Calculated properties

With r2SCAN+rVV10, we obtain for KUTaS₆ (#149) a mean Bader basin volume (K) of 21.3 Å³, a mean Bader basin volume (U) of 17.4 Å³, a mean Bader basin volume (Ta) of 11.9 Å³ and a mean Bader basin volume (S) of 32.3 Å³.
With r²SCAN, we obtain for HfCo₆Ga₅ (#65) a field gradient Vzz (Hf) of 1.52 ×10²¹ V/m², a field gradient's asymmetry (Hf) of 0.13, a quadrupole coupling size (Hf) of 124 MHz and a highest NQR line (Hf) of 26.5 MHz.